Computed values

compound, space group, case, theory, remark, maximum zone-center phonon frequency (no LO-TO splitting) [cm-1]
CdPbSSe, "Pmm2, No. 25", -, PBEsol, without LO-TO splitting, 234
CoMnNi6, "P4/mmm, No. 123", -, MACE-MPA-0 (machine-learned potential), without LO-TO splitting, 256
rhombohedral Ba2BiO6Ta, -, -, MACE-MPA-0+D3(BJ) (machine-learned potential), without LO-TO splitting, 742
WTe2, -, sheet, WC, without LO-TO splitting, 244
Mn3Fe2Ni5, P4/mmm, -, PET-OMat-S (machine-learned potential), without LO-TO splitting, 257
InSn, P63/mmc, +0.5% biaxial strain in the (11-20) plane, MACE-MPA-0 (machine-learned potential), without LO-TO splitting, 116
MgGe3Zn2O6, P3m1, -, PBE, without LO-TO splitting, 661
CGa, "P6_3/mmc, No. 194", -, PET-OMAD-S (machine-learned potential), without LO-TO splitting, 607